{"compound": "N dangling bond (back-bonded to two Ga and one Al) with added H near the Al2O3/Al0.25Ga0.75N(0001) interface", "system": "1.3 Å into the Al0.25Ga0.75N from interface 2, the N face, (000-1), of Al0.25Ga0.75N against Al2O3", "method": "HISS", "remark": "one site in one model; shallow levels aren't counted; a lower structure may be missing", "q (E_VBM ≤ E_F ≤ E_CBM, Al0.25Ga0.75N) [e]": 0.00}